Formula, System, Method, Remark, Result
an O vacancy near the interface of HfO2/SiO2 on Si(001), "1.1 Å into the amorphous HfO2 from interface 2, the first interface of SiO2 with HfO2, total charge 0, reaction: the O vacancy + H2 → 2 H on its cations", RPBE, one path at one site in one model; the H2 is bound to the site; a doubtful saddle; no saddle lies above both ends; not checked against measurements, apparent activation energy relative to the separated neutral site and gas-phase H2 0.98 eV
a-InGaZnO (In:Ga:Zn = 2:1:1) with one O atom replaced by N, "site average, EF at the conduction-band edge, referenced to ½N2 and ½O2", HISS, "a learned potential made the glass; not checked against measurements, and a related check on crystals missed", "E_form, charge state +1 6.11 eV; E_form, charge state -1 3.79 eV"
zinc blende AlN co-doped with 25% Ca and 25% Si on the cation sites, "fully relaxed Al24Ca12Si12N48 supercell, one special quasi-random structure", r²SCAN+rVV10, not checked against measurements, relative energy with respect to the wurtzite phase 120.4 meV per formula unit
hydrogen-free a-SiOC containing 9 at.% carbon (Si42C10O64 cell), one Ar atom, rev-vdW-DF2 on r²SCAN+rVV10 geometries, "not checked against measurements; the glass is a bond-switching model; in some cells the top is approximate, as no saddle converged", "energy barrier for permeation from the gas phase to the highest saddle point on the most favourable path through the glass, median across 5 simulation cells 1.07 eV; migration barrier from the lowest-energy site to the highest saddle point on the most favorable path through the glass, median across 5 simulation cells 1.34 eV"